First-principles data

a-Si₃N₄ with 4.3 NH₂/nm² and 4.3 NH/nm², reaction N-[C3H7Cl2Si]* + Ru(EtCp)2 → N-Ru(EtCp)* + [C3H7Cl2Si]EtCp (Ru(EtCp)2 = bis(ethylcyclopentadienyl)ruthenium) at a full inhibitor layer of trichloro(propyl)silane (bound by Si(nPr)Cl3 + H* → SiC3H7Cl2* + HCl; 2.6 per nm²), 1.16 nm² surface unit cell, gas-phase pressure of 10 Pa / transition-state theory on ωB97M-V//r²SCAN+rVV10 (remark: not checked against measurements; from a constrained structure, not a true saddle; its edge-sharing tetrahedra may be unusually reactive; one patch of a glass that a learned potential made; the final products' energy is unknown; the slab has a lower form; with estimated vibrations) / log10 of the net rate per site in s⁻¹ at 150 °C, ignoring competing reactions -65.7 / log10 of the net rate per site in s⁻¹ at 250 °C, ignoring competing reactions -53.4 / log10 of the net rate per site in s⁻¹ at 350 °C, ignoring competing reactions -45.1
clean silicon (100) surface with p(2×2) ordering of buckled dimers, reaction Si2H6 → SiH3* + SiH3*, 1.18 nm² surface unit cell, gas-phase pressure of 10 Pa / transition-state theory on r²SCAN+rVV10 (remark: this method missed its lab check on sticking probabilities; a lower path may exist; an approximate top, which may be no true saddle) / log10 of the net rate per site in s⁻¹ at 150 °C, ignoring competing reactions 0.4 / log10 of the net rate per site in s⁻¹ at 250 °C, ignoring competing reactions 0.6 / log10 of the net rate per site in s⁻¹ at 350 °C, ignoring competing reactions 0.7 / log10 of the net rate per site in s⁻¹ at 450 °C, ignoring competing reactions 0.8
amorphous Al2O3 with 7.2 OH per nm², reaction O-[C3H9Si]* + Mo(MeCp)(CO)2(NO) → O-Mo(CO)2(NO)* + [C3H9Si]MeCp (Mo(MeCp)(CO)2(NO) = dicarbonyl(methylcyclopentadienyl)(nitrosyl)molybdenum) at a full inhibitor layer of (dimethylamino)trimethylsilane (bound by SiMe3(NMe2) + H* → SiC3H9* + C2H7N; 2.7 per nm²), 1.11 nm² cell, gas at 10 Pa / transition-state theory on r²SCAN+rVV10 (remark: not checked against measurements; one patch of a glass that a learned potential made; the slab has a lower form; with estimated vibrations) / log10 of the net rate per site in s⁻¹ at 150 °C, ignoring competing reactions -33.0 / log10 of the net rate per site in s⁻¹ at 250 °C, ignoring competing reactions -27.2 / log10 of the net rate per site in s⁻¹ at 350 °C, ignoring competing reactions -23.2
amorphous MoO₃ with 4.1 OH/nm² (model of the native oxide on Mo), reaction O-[C3H9Si]* + MoO2Cl2 → O-MoOCl2(O[C3H9Si])* at a full inhibitor layer of (dimethylamino)trimethylsilane (bound by SiMe3(NMe2) + H* → SiC3H9* + C2H7N; 2.7 per nm²), less one molecule per cell,, 1.46 nm² surface unit cell, gas-phase pressure of 10 Pa / transition-state theory on r²SCAN+rVV10 (remark: not checked against measurements; from a constrained structure, not a true saddle; one patch of a glass that a learned potential made; the product can fall back, so it assumes a further step that takes 1 s; with estimated vibrations) / log10 of the net rate per site in s⁻¹ at 250 °C, ignoring competing reactions -15.0 / log10 of the net rate per site in s⁻¹ at 400 °C, ignoring competing reactions -13.4 / log10 of the net rate per site in s⁻¹ at 550 °C, ignoring competing reactions -13.5
amorphous SiO2 with 4.1 OH per nm², reaction [C4H10O2Si]H* + MoCl5 → [C4H10O2Si]MoCl4* + HCl at a full inhibitor layer of butyltrihydroxysilane (bound by Si(nBu)(OH)3 + H* → SiC4H11O2* + H2O; 2.8 per nm²), less one molecule per cell,, 1.45 nm² cell, gas at 10 Pa / transition-state theory on optB88-vdW//r²SCAN+rVV10 (remark: not checked against measurements; an unconfirmed saddle; one patch of a glass that a learned potential made; the separated products may be too high; the slab has a lower form; with estimated vibrations) / log10 of the net rate per site in s⁻¹ at 250 °C, ignoring competing reactions 3.4 / log10 of the net rate per site in s⁻¹ at 400 °C, ignoring competing reactions 2.9 / log10 of the net rate per site in s⁻¹ at 550 °C, ignoring competing reactions 2.3
clean W(110), reaction [C11H19O2]* + HfCp(NMe2)3 → NMe2* + [C11H19O2]Hf(C5H5)(NMe2)2* (HfCp(NMe2)3 = (cyclopentadienyl)tris(dimethylamido)hafnium) at a full inhibitor layer of 2,2,6,6-tetramethyl-3,5-heptanedione (enol) (bound by Hthd → C11H19O2* + ½ H2; 1.3 per nm²), 1.48 nm² surface unit cell, gas-phase pressure of 10 Pa / transition-state theory on rev-vdW-DF2//r²SCAN+rVV10 (remark: not checked against measurements; from a constrained structure, not a true saddle; the final products' energy is unknown; with estimated vibrations) / log10 of the net rate per site in s⁻¹ at 150 °C, ignoring competing reactions -72.7 / log10 of the net rate per site in s⁻¹ at 250 °C, ignoring competing reactions -60.2 / log10 of the net rate per site in s⁻¹ at 350 °C, ignoring competing reactions -51.7
bare Mo(110), reaction Mo(CO)6 → Mo(CO)5* + CO* at a full inhibitor layer of (dimethylamino)trimethylsilane (bound by SiMe3(NMe2) → SiC5H14N* + ½ H2; 2.0 per nm²), less one molecule per cell,, 1.54 nm² cell, gas at 10 Pa / transition-state theory on optB88-vdW//r²SCAN+rVV10 (remark: not checked against measurements; from a constrained structure, not a true saddle; the product can fall back, so it assumes a further step that takes 1 s; with estimated vibrations) / log10 of the net rate per site in s⁻¹ at 150 °C, ignoring competing reactions 3.8 / log10 of the net rate per site in s⁻¹ at 250 °C, ignoring competing reactions 3.5 / log10 of the net rate per site in s⁻¹ at 350 °C, ignoring competing reactions 3.2
pristine (100) surface of TiN, reaction Zr(NMe2)4 → Zr(NMe2)3* + NMe2* (Zr(NMe2)4 = tetrakis(dimethylamido)zirconium), 1.16 nm² surface unit cell, gas-phase pressure of 10 Pa / transition-state theory on r²SCAN+rVV10 (remark: this method missed its lab check on sticking probabilities; crowded by its periodic images; the product can fall back, so it assumes a further step that takes 1 s; with estimated vibrations) / log10 of the net rate per site in s⁻¹ at 150 °C, ignoring competing reactions -8.1 / log10 of the net rate per site in s⁻¹ at 250 °C, ignoring competing reactions -6.9 / log10 of the net rate per site in s⁻¹ at 350 °C, ignoring competing reactions -6.0 / log10 of the net rate per site in s⁻¹ at 450 °C, ignoring competing reactions -5.4